When a sheet of BiSbSeTe2 is calculated with HSE06 hybrid DFT, the calculated smallest direct gap is 1.435 eV.

We ran GFN1-xTB (tight binding) on SnSi5C6 (C2) and found that its volume is 11.5 Å³/atom.

We ran DFT (PBEsol) on Co6NiPd (Pm) and found that its lattice constant a is 4.333 Å, its lattice constant b is 2.501 Å, its lattice constant c is 8.237 Å, its density is 9.796 g/cm³, its mean distance to the nearest neighbour is 2.441 Å and its β of the conventional cell is 99.89 °.

We ran DFT-LDA on Sn4S3Se5 (Cm) (-2% biaxial strain in the (100) plane) and found that its calculated band gap is 0.51 eV.

When GeSeSn2Te2 (P3m1) is calculated with DFT (PBEsol), the volume is 27.8 Å³/atom.

When Cd3Mg4O7 (Imm2) (uniaxially strained by -0.5% along [010]) is calculated with mBJ, the mean electron effective mass is 0.41 m_e.

When ordered Ga0.5Al0.5P (Cm) (uniaxially strained by -1.2% along [010]) is calculated with SevenNet-l3i5 (machine-learned potential), the volume is 20.7 Å³/atom.

When LiScTe4 (P21/c) is calculated with DFT (PBEsol), the shortest distance from Li to its first shell of neighbours is 2.874 Å and the longest distance from Li to its first shell of neighbours is 2.943 Å.

We ran DFT-LDA on trigonal tellurium (P3121) (-1.5% equibiaxial strain in (10-10), other strain components zero) and found that its calculated band gap is 0.00 eV. When unstrained Te (hexagonal, P3121) is measured, the band gap is 0.33 eV.

We ran MS2 on CsCl-type MgRh (Pm-3m) and found that its density of states within about 0.2 eV of the Fermi level is 0.482 states/eV per atom and its mean Fermi velocity is 7.600 10⁵ m/s.

We ran DFT (PBE) on B2 WMo (Pm-3m) and found that its bulk modulus is 282 GPa.

We ran DFT (PBE) on AgGaMn6N2 (Fm-3m) and found that its density of states within about 0.2 eV of the Fermi level is 0.759 states/eV per atom, its spin polarisation near the Fermi level is -9.60 % and its largest spin moment on one atom is 1.406 μB.